DFT results

TiIrSi (#189) was studied in r2SCAN meta-GGA, where its formation energy per atom equals -1.05 eV/atom. Zr$_3$GeP (#63) was studied in r2SCAN meta-GGA, where its formation energy per atom equals -1.07 eV/atom. Within PET-OMat-S (machine-learned potential), Hf$_5$W$_4$ (#164) is found to have a formation energy per atom of 0.12 eV/atom. Within r2SCAN meta-GGA, K$_3$MnCl$_5$ (#140) (spins ferromagnetic) is found to have a formation energy per atom of -2.03 eV/atom. Within HSE06 hybrid DFT, MgPbHg$_2$Te$_4$ (#121) is found to have a formation energy per atom of -0.42 eV/atom. Within OFR2, Mo$_2$Ir$_3$Zn (#123) is found to have a formation energy per atom of -0.31 eV/atom. Hf$_2$Co$_3$Ni$_4$ (#12) was studied in r2SCAN meta-GGA (remark: doubtful: it includes the strain energy of another functional's geometry), where its formation energy per atom equals -0.37 eV/atom. Within r2SCAN-L, PtCu$_6$Al (#187) (remark: doubtful: it includes the strain energy of another functional's geometry) is found to have a formation energy per atom of -0.14 eV/atom. Ta₂ReS₄Se₂ (P3m1, no. 156) was studied in SevenNet-0 (machine-learned potential) (remark: doubtful: it includes the strain energy of another functional's geometry), where its formation energy per atom equals -0.74 eV/atom. CsRbAgSb (#11) was studied in HSE06 hybrid DFT, where its formation energy per atom equals -0.45 eV/atom. Hf$_2$TiS$_2$Se$_4$ (#156) was studied in rMS-RPBEl (remark: doubtful: it includes the strain energy of another functional's geometry), where its formation energy per atom equals -1.28 eV/atom. Within rSCAN, Ba$_3$Sc$_2$HfO$_9$ (#164) (remark: doubtful: it includes the strain energy of another functional's geometry) is found to have a formation energy per atom of -3.31 eV/atom.